compound & space group & system & functional & remark & result \\
\hline
gas-phase protolysis Ni(CH2CHCH2)Cp + N2H4 → Ni(NH2NH)Cp + CH3CHCH2 & - & - & ωB97M-V//ωB97X-D3(BJ) & this method missed its lab check on transition metals' reaction enthalpies & heat of reaction ΔH at 298 K 21.7 kJ mol⁻¹; molar Gibbs energy change on reaction at 100 °C and a pressure of 1 bar 12.8 kJ mol⁻¹; molar Gibbs energy change on reaction at 200 °C and a pressure of 1 bar 10.5 kJ mol⁻¹; molar Gibbs energy change on reaction at 300 °C and a pressure of 1 bar 8.2 kJ mol⁻¹; molar Gibbs energy change on reaction at 400 °C and a pressure of 1 bar 6.0 kJ mol⁻¹ \\
In4AsP3 & P-43m & interstitial B, an ordered alloy & hybrid DFT (HSE06) & a charge may not be stable; a lower state may be missing; this method missed its lab check & (+3/+1) transition level above the valence band 0.26 eV; (+3/+1) transition level below the conduction band 0.89 eV \\
amorphous mixed oxide of indium, gallium and zinc in the atomic proportions 2:1:1 & - & O atom (neighbours Ga at 1.82 Å (which has 4 O), In at 2.13 Å (6 O), In at 2.31 Å (5 O); 2.36 Å from the defect) at an O vacancy (charge 0; the missing O was bonded to 2 Ga and 1 Zn; nearest metals Ga at 1.4 Å, Ga at 1.5 Å, Zn at 2.1 Å, Ga at 2.8 Å and Ga at 3.7 Å) & HSE06 on r2SCAN geometries & such values missed their lab check; a learned potential made the glass & NQCC C_Q for ¹⁷O -3.43 MHz; EFG asymmetry parameter η 0.44 \\
copper & Fm-3m & phosphorus in an interstitial position (P_i), P dissolved from P2 gas into its most stable position, adjacent to 6 Cu, with off-site displacement of host Cu & DFT (r2SCAN) & not checked against measurements & E_sol (no ZPE) 1.43 eV; dissolution energy including zero-point vibrational energy 1.47 eV \\
NH3 adsorbed on hydroxylated wurtzite ZnO(0001), with 5.6 bridging OH per nm² & - & coverage 0.92 per nm², intact & r2SCAN+rVV10 & the slab has an unscreened polarization field; a bond of the surface opens & q_ads (Bader, net) 0.10 e; VL shift upon adsorption 0.97 eV \\
bare W(110) & - & reaction HfCp(NMe2)3 → C11H22HfN3* + H* (by C-H scission; HfCp(NMe2)3 = (cyclopentadienyl)tris(dimethylamido)hafnium) at a full inhibitor layer of 2,2,6,6-tetramethyl-3,5-heptanedione (enol) (bound by Hthd → C11H19O2* + ½ H2; 1.3 per nm²), 1.48 nm² cell, gas at 10 Pa & transition-state theory on r2SCAN+rVV10 & not checked against measurements; with estimated vibrations & Arrhenius activation energy of the surface reaction starting from the adsorbed state at 250 °C 0.91 eV; log10 of the pre-exponential factor for the reaction from the adsorbed state in s⁻¹ at 250 °C 8.2; log10 k_fwd (k_fwd in s⁻¹, adsorbed reactant) at 250 °C -0.6; log10 of the reaction probability per surface collision at 250 °C -13.2 \\
Si-site vacancy at the Sc/Si-terminated surface of the CrB-type ScSi(010) slab & - & ideal surface with the energetically preferred termination & r2SCAN + transition-state theory with r2SCAN vibrations & this method missed its lab check on pure metals' adatoms; uses lower magnetic states in which it wasn't relaxed & log10 of the in-plane defect diffusivity perpendicular to [001] in cm²/s at 300 °C -28.8; decimal logarithm of the thickness-weighted surface mass diffusivity δD in cm³/s at 100 °C, across [001], in the stoichiometric crystal -75.2; decimal logarithm of the thickness-weighted surface mass diffusivity δD in cm³/s at 300 °C, across [001], in the stoichiometric crystal -51.6; decimal logarithm of the thickness-weighted surface mass diffusivity δD in cm³/s at 400 °C, across [001], in the stoichiometric crystal -45.1 \\
amorphous SiO2 (OH/Si = 1/6, modeled as Si36O75H6) & - & reaction Si-O + H2 → Si-H + H-O of one molecule with one Si-O bond, precursor state, intact molecule beside a representative 1.61 Å bond in a 157° Si–O–Si bridge, target Si bound to 4 O, departing O to 2 Si & r2SCAN+rVV10 & the glass is a bond-switching model & net Bader charge of the silicon atom under attack 3.28 e; net Bader charge on the departing O -1.64 e; partial charge (Bader) on the attacking H of the molecule -0.04 e; q_Bader(transferred H) 0.05 e \\
amorphous mixed oxide of indium, gallium and zinc in the atomic proportions 5:1:3 & - & O atom (bonded to 3 In and 1 Zn; 2.73 Å from the defect) at an O vacancy holding two H (charge +2; as one H on metal and a hydroxyl; the missing O was bonded to 3 In and 1 Zn; nearest metals In at 2.1 Å, In at 2.1 Å, In at 2.6 Å, Zn at 2.7 Å and In at 3.6 Å) & DFT (r2SCAN) & not checked against measurements; a learned potential made the glass; includes a lasting rearrangement of the glass; without the cell's charged background, about 0.2 eV higher per unit of positive charge; with the core hole its sign may differ & ΔEB(O 1s, initial state) with respect to the pristine-film O average 0.18 eV; initial-state ΔBE(O 1s) vs. the same atom without the defect 0.07 eV \\
gas-phase ligand exchange SiCl4 + Al(N(CH3)2)3 → SiCl3N(CH3)2 + Al(N(CH3)2)2Cl & - & - & ωB97M-V//ωB97X-D3(BJ) & not checked against measurements & enthalpy barrier at 298 K with respect to the free reactants on the singlet potential energy surface 5.8 kJ mol⁻¹ \\
monoclinic gallium sesquioxide & - & nitrogen in an interstitial position (N_i), charge +3, atom: N with 3 O at 1.39 to 1.44 Å and 2 Ga at 2.29 to 2.30 Å, part of the defect & r2SCAN ΔSCF & such values missed their lab check; metastable, as the same atoms form a lower defect & N 1s binding energy minus that of nitrogen substituting for oxygen in charge state -1 9.25 eV; initial-state contribution to the N 1s core-level shift relative to substitutional N on the O site in charge state -1 8.46 eV; final-state component of the N 1s CLS (vs. N_O with q = -1) 0.79 eV \\
wurtzite AlN (11-20) slab model (space group P63mc, 7 cation layers, no substrate) & - & zero adsorbate coverage & r2SCAN+rVV10 & not checked against measurements & surface stress component parallel to the 4.97 Å lattice vector (positive = tensile) -0.79 N/m; surface stress ⊥ 4.97 Å cell edge (+ tensile, − compressive) -0.80 N/m; absolute in-plane shear surface stress parallel to the 4.97 Å cell edge 0.00 N/m \\
Ca–Cd pair (neutral atoms, isolated) & - & lowest-lying state found, measured from the free-atom dissociation limit & scalar-relativistic Hartree-Fock & not checked against measurements & potential energy of interaction with the atoms 1.2 Å apart 67.47 eV; potential energy of interaction with the atoms 1.3 Å apart 47.49 eV; potential energy of interaction with the atoms 1.4 Å apart 33.92 eV; potential energy of interaction with the atoms 1.5 Å apart 24.64 eV; potential energy of interaction with the atoms 1.6 Å apart 18.15 eV; potential energy of interaction with the atoms 1.8 Å apart 10.26 eV \\
low-density a-InGaZnO4 (ρ = 4.75 g/cm³) & - & O atom (bonded to 2 Ga and 1 Zn at 1.83 to 1.95 Å), undefected host, quenched structure no. 8 & HSE06 on r2SCAN geometries & such values missed their lab check; a learned potential made the glass; the sign means little, as η is near 1 & NQCC C_Q for ¹⁷O -5.29 MHz \\
the reaction AlH(CH3)Br* → AlHBr* + CH3* on Al-terminated γ-TiAl(110) & - & - & rev-vdW-DF2 & this method puts whole depositions too far uphill & ΔE of reaction with adsorbates at infinite separation 0.39 eV \\
Ta at the Σ11 (332)[1-10] symmetric tilt grain boundary in bcc Mo & - & 1.07 solute atoms per nm² & DFT (PBEsol) & the same calculation in r2SCAN missed its lab check & segregation energy at the most stable site, relative to the most stable site in bulk Mo (negative = bound) -0.11 eV \\
a-Al2O3 functionalized with OH at 7.2 groups/nm² & - & Cl atom (in Cl3Hf; bonded to Hf; Cl-Hf 2.36 Å) of the adsorbed product of the step O-H* + HfCl4 → O-HfCl3* + HCl, surface concentration Γ = 0.90 nm⁻² & r2SCAN+rVV10 & one small patch, and a learned potential made the glass; the surface is metastable, as it has a lower form; the product may have lower forms & height h above the top non-H atom of the adsorbate-free slab 2.3 Å \\
bare TiN(100) & - & C atom (bonded to 3 H and Si; one of 3 alike) of intact adsorbed SiHMe3, coverage 0.86 per nm² & PBEsol ΔSCF on r2SCAN+rVV10 geometries & its lab check passed, but had no case like this; the hole is probably overscreened in this small cell & C 1s core-electron binding energy (CEBE) from EF on a scale anchored to one measured line 285.56 eV \\
elementary step Ta(CH3O)3(NH2)* → Ta(CH3O)3(NH)* + H* on the N-terminated (10-11) surface of ε-phase TaN & - & - & harmonic transition-state theory on rev-vdW-DF2 & this method missed its lab check on barriers; a stray imaginary mode, so a lower structure may lie near & log10 of the forward rate constant in s⁻¹ at 200 °C 3.8; log10 of the forward rate constant in s⁻¹ at 300 °C 5.5; log10 of the forward rate constant in s⁻¹ at 400 °C 6.8; log10 kb (s⁻¹ per site, unit coverages) at 300 °C -3.2 \\
Pt5TlP & P4/mmm & r2SCAN-relaxed structure & LAK & - & ρλ along the a axis at constant λ 30.1 ×10⁻¹⁶ Ω m²; c-axis ρ₀λ figure of merit in the constant-mean-free-path approximation 21.1 ×10⁻¹⁶ Ω m²; ρ0λ from the directionally averaged conductivity in the constant-mean-free-path approximation 26.3 ×10⁻¹⁶ Ω m² \\
CH3C(C)C(CC)CHCHCC(ads) → CH3C(C)C(C)CHCHCC(ads) + C(ads) on Ru(0001) & - & - & harmonic transition-state theory on r2SCAN+rVV10//rev-vdW-DF2 & the same calculation in rev-vdW-DF2 missed its lab check on barriers & log10 of the forward rate constant in s⁻¹ at 200 °C 0.7; log10 of the forward rate constant in s⁻¹ at 300 °C 2.9; log10 of the forward rate constant in s⁻¹ at 400 °C 4.5; log10 kb (s⁻¹ per site, unit coverages) at 300 °C -2.3 \\
hafnium(IV) oxide & Pca21 & rhenium-for-hafnium substitution (ReHf) & hybrid DFT (HSE06) & spin-orbit coupling matters here, and is left out; less sure for a partly filled d or f shell; the host's gap may be too narrow & acceptor ionization energy (0/−1) 4.43 eV; (0/−1) acceptor level below the conduction band 1.64 eV \\
gallium mononitride & - & complex formed by an iron-for-gallium substitution and a nitrogen monovacancy (FeGa–VN), charge 0, spin 2, about Cs symmetry, nucleus: Ga with 3 N at 1.94 Å, 3.08 Å from the atom with the most spin & r2SCAN on HSE06 geometries & the isotropic part lacks core polarization; in a test radical the isotropic part was over 25% off the all-electron value & gallium-69 contact hyperfine constant 21.5 MHz; Ga-69 dipolar hyperfine constant A_dip (A∥ = A_iso + 2A_dip) 1.51 MHz \\
vacuum-separated ZrO2 (011) slab containing 8 cation planes and constructed from the non-centrosymmetric orthorhombic structure (space group Pca2_1) & - & 1 by 2 cell, polar axis c, positive face takes up 3 OH⁻ and negative face an equal number of H⁺ per 76 Å² cell & r2SCAN+rVV10 & not checked against measurements; it may have no barrier to the lower form; only metastable & average bond length in cation layer 7 from the positive polar surface 2.143 Å; average bond length in cation layer 8 from the positive polar surface 2.081 Å \\